Simulation summary

- Si(111), with one H on each top Si atom, reaction Si-H* + ZrCl4 → Si-ZrCl3* + HCl (ligand exchange on a hydrogen-ended surface), 1.15 nm² cell: HSE06-D3(BJ)//r2SCAN+rVV10 (remark: its k-points omit Γ, so the gap may be too wide) calculated electronic gap of the thin slab model with its surface states prior to the reaction step 1.85 eV, E_HOMO (slab, vs. vacuum, before reaction) -5.27 eV, E_LUMO of the slab vs. vacuum (before the step) -3.42 eV, calculated energy gap of the thin slab including surface states at the reaction's saddle point 1.82 eV, calculated post-reaction bandgap of the thin slab with surface states included and any volatile product desorbed 1.80 eV, energy of the slab's highest occupied state with respect to vacuum after reaction and desorption of any gaseous byproduct -5.36 eV
- (101)-oriented alpha-cristobalite SiO₂ with a silanol number of 4.9 OH/nm2 (all single silanols), reaction O-H* + Si2Cl6 → O-SiCl3* + SiHCl3 (first ligand exchange; SiCl3 = trichlorosilyl), simulation cell of area 1.63 nm²: r2SCAN+rVV10 calculated post-reaction bandgap of the thin slab with surface states included and any volatile product desorbed 6.51 eV
- Si₃N₄ (amorphous, surface F: 4.3 nm⁻², surface NH: 4.3 nm⁻²), etch step F2(g) → F (on a further H) + F (on a further N), with the surface's N-H parted, which frees HF (the first reaction of F2 near the Si-N back bond of (*N)3SiF), at a site with one N that starts bonded to Si at 1.74, Si at 1.77 and Si at 1.79 Å, 1.16 nm² cell: HSE06-D3(BJ)//r2SCAN+rVV10 (remark: its edge-sharing tetrahedra may be unusually reactive; one patch of a glass that a learned potential made; one site of one small amorphous model; the surface is metastable, as it has a lower form) calculated band gap of the thin slab with adsorbed products, including surface states 4.90 eV